Calculated properties

HSE06 predicts that C14H18Br2At2N2 (P-1) (-1.5% uniaxial strain along [100]) (remark: doubtful) has a mean electron mass of 2.82 electron masses. PBEsol gives KNaPuCl6 (Cm) (remark: doubtful) a mean electron mass of 5.20 electron masses. MGGAC predicts that Al3GaNPAs2 (Cm) has a mean electron mass of 0.26 electron masses. r²SCAN+D3(BJ)-ATM gives C10H4Br4N2 (Cc) (P = 2 GPa) a mean electron mass of 2.57 electron masses. rVV10 predicts that C4H10N2S4 (P21/c) has a mean electron mass of 1.40 electron masses. N12 gives MgAg2SiTe4 (I-42m) a mean electron mass of 0.11 electron masses. HSE06 predicts that BaSrScBiO6 (R3) has a mean electron mass of 0.58 electron masses. PBEsol predicts that Na2Al2SeS3 (C2) has a mean electron mass of 0.26 electron masses. r²SCAN+D3(BJ) gives C15H10O2 (P-1) (at 4.5 GPa) a mean electron mass of 1.40 electron masses. HSE06+D3(BJ) predicts that C12H8AgN5Se3 (C2) (remark: doubtful) has a mean electron mass of 0.79 electron masses. TASK predicts that CsPbBr3 (P4/mbm) (-3% uniaxial strain along [001], other dimensions held) (remark: doubtful: the result may have an error that comes from the set-up or the analysis) has a mean electron mass of 0.29 electron masses. HSE06 gives CsNaZnS2 (C2/c) (-1.5% [100] uniaxial strain) a mean electron mass of 0.27 electron masses. AM05 predicts that Ga2Al3BAs6 (Cm) has a mean electron mass of 0.19 electron masses. MN15-L gives Mg2PbS3 (P-3m1) a mean electron mass of 0.45 electron masses. AM05 predicts that RbTaP2O8 (C2/m) has a mean electron mass of 1.07 electron masses. PBEsol predicts that Ga2SeTe2 (Imm2) (+2.25% [100] uniaxial strain) (remark: doubtful) has a mean electron mass of 0.11 electron masses.